DFT results

Ge3 Y5 [P6₃/mcm, No. 193]; r2SCAN (remark: the magnetic order is undecided); net spin moment: 0.03 μB/atom
LiMg8Au6 [R-3]; r2SCAN; net spin moment: 0.00 μB/atom
LaBS3 [Pna21]; r2SCAN; net spin moment: 0.00 μB/atom
In1 Ni2 O6 Sb1 [R3, No. 146]; r2SCAN+U; net spin moment: 0.00 μB/atom